According to r²SCAN+U, Rb₂USi₃O₉ in P6₃/m has a sizes of spin moments (with spin-orbit coupling, U) of 1.60 μB.
At the r²SCAN+U+rVV10 level, CsFeI₃ in C2/c shows a sizes of spin moments (with spin-orbit coupling, Fe) of 3.63 μB.
At the r2SCAN level, Tl₂Mn₂TiSe₄ in C2/m shows a sizes of spin moments (with spin-orbit coupling, Mn) of 3.98 μB and a sizes of spin moments (with spin-orbit coupling, Ti) of 1.26 μB.
At the r2SCAN level, TlMnVSe3 in Cmcm shows a sizes of spin moments (with spin-orbit coupling, Mn) of 3.94 μB and a sizes of spin moments (with spin-orbit coupling, V) of 1.82 μB.
According to r²SCAN+rVV10, MnSb2Se4 in C2/m has a sizes of spin moments (with spin-orbit coupling, Mn) of 4.34 μB.
According to r²SCAN+rVV10, K₃Sc₂NpTe₆ in C2/m has a sizes of spin moments (with spin-orbit coupling, Np) of 3.68 μB.
At the r²SCAN+U+rVV10 level, RbTlCoI₄ in P2₁/m shows a sizes of spin moments (with spin-orbit coupling, Co) of 2.57 μB.
At the r2SCAN level, Bi₂RuO₆ in P4₂/mnm shows a sizes of spin moments (with spin-orbit coupling, Ru) of 1.15 μB.
At the r²SCAN+rVV10 level, Fr3Pu2Cl8 in P-1 shows a sizes of spin moments (with spin-orbit coupling, Pu) of 4.92 μB and a net spin moment (with spin-orbit coupling) of 10.73 μB per formula unit.
At the r²SCAN+rVV10 level, Tl₂AgHgCl₆ in C2/m shows a sizes of spin moments (with spin-orbit coupling, Ag) of 0.34 μB.
At the r²SCAN+U level, Ra2FeWO6 in I4/mmm shows a sizes of spin moments (with spin-orbit coupling, Fe) of 3.45 μB.
According to r2SCAN, Np₂Sb in P6₃/mmc has a sizes of spin moments (with spin-orbit coupling, Np) of 0.00 μB.
At the r2SCAN level, LiPuSe₂ in R3̄m shows a sizes of spin moments (with spin-orbit coupling, Pu) of 4.64 μB and a net spin moment (with spin-orbit coupling) of 4.85 μB per formula unit.
At the r²SCAN+U level, Cs₂SrPuCl₆ in Pmmn shows a sizes of spin moments (with spin-orbit coupling, Pu) of 5.30 μB and a net spin moment (with spin-orbit coupling) of 5.87 μB per formula unit.
According to r2SCAN, EuZnSn in Pnma has a sizes of spin moments (with spin-orbit coupling, Eu) of 6.82 μB and a net spin moment (with spin-orbit coupling) of 7.04 μB per formula unit.
According to r²SCAN+U, AcCoNbO₆ in C2 has a sizes of spin moments (with spin-orbit coupling, Co) of 0.99 μB.
At the r²SCAN+U level, CrSbO₄ in P2₁/c shows a sizes of spin moments (with spin-orbit coupling, Cr) of 2.43 μB.
According to r²SCAN+U, Na₄CoTeO₆ in P2/c has a sizes of spin moments (with spin-orbit coupling, Co) of 2.61 μB and a net spin moment (with spin-orbit coupling) of 3.00 μB per formula unit.
According to r2SCAN, Eu₂Ta₂O₇Cl₂ in C2/m has a sizes of spin moments (with spin-orbit coupling, Eu) of 5.97 μB and a net spin moment (with spin-orbit coupling) of 11.95 μB per formula unit.
According to r²SCAN+rVV10, MnInSn₂Se₅ in Cmc2₁ has a sizes of spin moments (with spin-orbit coupling, Mn) of 3.98 μB and a net spin moment (with spin-orbit coupling) of 4.01 μB per formula unit.
At the r²SCAN+rVV10 level, KAmSe₄ in P4/nbm shows a sizes of spin moments (with spin-orbit coupling, Am) of 5.87 μB and a net spin moment (with spin-orbit coupling) of 5.89 μB per formula unit.
At the r²SCAN+rVV10 level, TaVCSe₂ in P3m1 shows a sizes of spin moments (with spin-orbit coupling, V) of 0.26 μB.
According to r2SCAN, Hf2Fe2Si2C in C2/m has a sizes of spin moments (with spin-orbit coupling, Fe) of 0.52 μB.
At the r2SCAN level, Pd₃Pt₂ in I4/mmm shows a sizes of spin moments (with spin-orbit coupling, Pd) of 0.26 μB, a sizes of spin moments (with spin-orbit coupling, Pt) of 0.25 μB and a net spin moment (with spin-orbit coupling) of 1.23 μB per formula unit.
At the r²SCAN+U level, CaNpVO₆ in P2₁/c shows a sizes of spin moments (with spin-orbit coupling, Np) of 1.51 μB.
According to r2SCAN, Ti2FePdPt2Al2 in P-4m2 has a sizes of spin moments (with spin-orbit coupling, Fe) of 2.24 μB.
At the r²SCAN+U level, RaCoOsO₆ in P312 shows a sizes of spin moments (with spin-orbit coupling, Os) of 0.40 μB.
At the r²SCAN+rVV10 level, LiCuPaTe₃ in Cmcm shows a sizes of spin moments (with spin-orbit coupling, Pa) of 0.81 μB.
At the r²SCAN+rVV10 level, HgTaSe₂ in P6̄m2 shows a sizes of spin moments (with spin-orbit coupling, Ta) of 0.28 μB and a net spin moment (with spin-orbit coupling) of 0.61 μB per formula unit.
According to r²SCAN+rVV10, Cs₆MnTe₄ in P6₃mc has a sizes of spin moments (with spin-orbit coupling, Mn) of 4.43 μB and a net spin moment (with spin-orbit coupling) of 5.00 μB per formula unit.
According to r²SCAN+rVV10, Ba₆HgTe₃I₂ in C2/m has a sizes of spin moments (with spin-orbit coupling, Hg) of 0.40 μB.
At the r2SCAN level, U₂Os₃Si₅ in C2/c shows a sizes of spin moments (with spin-orbit coupling, U) of 1.86 μB.